Calculated properties

Q: What does rev-vdW-DF2 give for the band of the antisymmetric deformation of CH3 bonded to Si (18 modes per cell) on Si(111) with a full monolayer of CH3 groups in on-top sites (1.2 nm² per periodic cell) (remark: not checked against measurements)?
A: The IR band intensity per simulation cell (electric field along the surface normal) is 0.6 km/mol.

Task: estimate the rev-vdW-DF2 result for the band of the O-H stretch of hydrogen-bonded OH bonded to Si (the 2nd highest in wavenumber of 3 such; one mode per cell) at the reacting site after the step O-H* + Hf(NEtMe)4 → O-Hf(NEtMe)3* + HNEtMe on a-SiO2 surface at a coverage of 4.1 OH/nm² (1.5 nm² per periodic cell) (remark: not checked against measurements; one small patch, and a learned potential made the glass; the product may have lower forms).
Answer: IR band intensity per simulation cell (electric field along the surface normal) 0.0 km/mol